First-principles data

At the GGA-PBEsol level, a Hg_Al center in UCoAl (space group P-62m, #189) (1 of 9 replaced) shows an electronic DOS in a window of about ±0.4 eV centered on the Fermi energy of 1.605 states/eV per atom, a spin polarization around the Fermi energy of 35.69 %, a net spin magnetic moment per cell of 8.776 μB and a maximum site-projected spin moment of 1.129 μB. According to GGA-PBEsol, the (11-20) surface of VS (vanadium monosulfide) (space group P-6m2, #187) (film thickness 6.2 Å) has a mean nearest-neighbour distance of 2.314 Å, a z_max − z_min of the slab's atomic positions of 5.062 Å and a minimum nearest-neighbour distance of 2.287 Å. At the r²SCAN level, Sn substituting for Al (site 2 of 3) in MoAl5 (space group P6322) (1 in 30) shows a unit cell dimension a of 4.902 Å, a lattice parameter c of 8.851 Å, an avg. dopant–NN distance (12 neighbors) of 2.842 Å and a change in average atomic volume of 1.432 %. According to HSE, a Pb_Bi^{0} center (site 2 of 3) in PbBi3Fe3TiO12 (space group P1, #1) (periodic cell with 40 atoms) (remark: not the ground state) has a mean outward displacement of first-shell atoms from the defect site of 0.126 Å and a largest host-atom relaxation distance of 0.440 Å. According to PBEsol+DMFT, the (0001) surface of Nb3C2 (space group R-3c, #167) (film thickness 7.5 Å) has a maximum PM-phase persistent d-shell moment of 0.172 μB, a largest equal-time local magnetic moment of any d shell of 1.699 μB and a ratio of the quasiparticle effective mass to the band mass of 1.152. At the r2SCAN+rVV10 level, ZnIn5As5Sb (space group C2, #5) (close dopant pair) (remark: doubtful: the reference from which the result counts may be unsound) shows a binding energy Eb of the defect pair (negative for attraction) of 0.010 eV. At the HSE level, a B_N center in Ba3FeN3 (space group P63/m, #176) (1 of 12 replaced) (remark: doubtful: it includes the strain energy of another functional's geometry) shows a substitution energy of 2.54 eV. At the r2SCAN+D3(BJ) level, an atomically thin sheet of AsNbO4 (space group P-1, #2) (1-layer-thick film) shows a reciprocal of the direction-averaged inverse hole effective mass of 1.933 mₑ. According to HSE, the (11-20) surface of Hf4GaGeC2 (space group P-6m2) (4.9 Å film) has a calculated VBM–CBM gap of 0.00 eV. At the GGA-PBEsol level, TiCu2Al (space group P63/mmc, #194) shows a softest optical mode frequency at q = 0 (negative if unstable) of 113.3 cm^-1. At the r²SCAN level, a Vac_O^{0} center (site 3 of 4) in KH3Cu2S2O10 (space group C2/m, #12) (36-atom cell, chemical potentials of the pure elements) shows a formation energy E_f of 2.90 eV. At the GGA-PBEsol level, CdHgZn2Se4 (space group Pm, #6) shows a B0 of 57 GPa. At the r²SCAN level, a Si_C center in TaMo3CN3 (space group P3m1, #156) (1 of 4 replaced) shows a unit cell dimension a of 2.911 Å, a lattice parameter c of 11.61 Å, an avg. dopant–NN distance (6 neighbors) of 2.352 Å and a change in average atomic volume of 3.152 %. According to MACE-MPA-0 (machine-learned potential), SnGe2 (space group I-4m2, #119) has a ΔHf of 0.04 eV atom⁻¹. At the GGA-PBEsol level, the (11-20) surface of Au2AgCuIn (space group R3m, #160) (film thickness 4.5 Å) shows an E_vac − EF of 4.69 eV. At the r2SCAN+SOC level, the (0001) surface of trigonal bismuth trifluoride (film thickness 10.7 Å) shows a surface energy of 0.34 J m⁻². At the HISS level, a Va_Zr^{0} center (site 2 of 3) in HfZr3VN5 (space group I4mm, #107) (periodic cell with 50 atoms) (remark: not the ground state) shows a net spin magnetic moment per cell of 13.37 μB and a maximum site-projected spin moment of 2.236 μB. At the vdW-DF3-opt2 level, Mg2CdHgSeTe3 (space group Pm, #6) shows an electron effective mass of 0.10 mₑ. According to r²SCAN, the (10-10) surface of Mg3Y3Au2Cu (space group P-62m) (19.6 Å film) has a mean nearest-neighbour distance of 2.847 Å, a z_max − z_min of the slab's atomic positions of 18.16 Å and a minimum nearest-neighbour distance of 2.677 Å. At the GGA-PBEsol level, La4AuAg2In (space group R-3m, #166) shows an electronic DOS in a window of about ±0.4 eV centered on the Fermi energy of 0.945 states/eV per atom. According to PET-MAD-S 1.6 (machine-learned potential), a Ta_Zr center (site 2 of 3) in Zr3TiSb2As2 (space group P3m1, #156) (1 of 12 replaced) has a substitution energy of 2.07 eV. At the r2SCAN+SOC level, Ba2LuWO6 (space group Fm-3m, #225) shows an electronic DOS in a window of about ±0.4 eV centered on the Fermi energy of 0.323 states/eV per atom. According to rev-vdW-DF2, Si8SeS3 (space group Cm, #8) (remark: doubtful: it relaxed to a cell whose proportions differ from the given one's by over 8%) has a G_VRH of 27.64 GPa, a Hill-averaged Young's modulus of 66.86 GPa, a highest Γ-point phonon frequency of the simulation cell of 536.3 cm^-1, an energy of mixing ΔE_mix (reference states: Si2Se and Si2S, both in space group Cmcm) of 0.314 meV/atom and a VRH Poisson's ratio of 0.209. At the GGA-PBEsol level, Mn4RhAu3Sb4 (space group P-43m, #215) (remark: doubtful) shows a spin polarization around the Fermi energy of 22.01 %. According to HSE, Ti4VGa5 (space group P4/mmm, #123) (remark: doubtful: it includes the strain energy of another functional's geometry) has a ΔHf of -0.48 eV atom⁻¹. At the HSE level, the (001) surface of BaCuGa2 (space group Cmcm) (7.1 Å film) shows an E_vac − EF of 3.35 eV. According to r2SCAN+SOC, a B_i^{0} center in Ba2MgPd4Sb3 (space group P-4m2, #115) (30-atom cell, chemical potentials of the pure elements) (remark: doubtful: it includes the strain energy of another functional's geometry) has a formation energy E_f of 2.35 eV. At the GGA-PBEsol level, a (100)-oriented film of LaIr2Al2 (around 8 Å in thickness, indices relative to the ordered structure's axes) shows an E_vac − EF of 4.05 eV. According to GGA-PBEsol, the (001) surface of ScPdGa (space group Pnma, #62) (film thickness 15.0 Å) has an E_vac − EF of 4.55 eV. According to LAK, a Vac_Pb^{0} center (site 2 of 2) in MgPb3S4 (space group R-3m, #166) (periodic cell with 32 atoms) has a calculated largest energy gap near the Fermi level of 1.158 eV and a calculated highest occupied to lowest unoccupied eigenvalue gap of 0.000 eV. According to r²SCAN, the (11-20) surface of Lu2Te3 (lutetium(III) telluride) (space group R-3, #148) (film thickness 3.7 Å) has an ionization potential (IP) of 5.15 eV. According to r2SCAN+D4, a Se_Te^{0} center (site 3 of 5) in Sb4SeTe5 (space group Cm, #8) (30-atom cell, chemical potentials of the pure elements) (remark: doubtful: it includes the strain energy of another functional's geometry) has a formation energy E_f of -0.28 eV.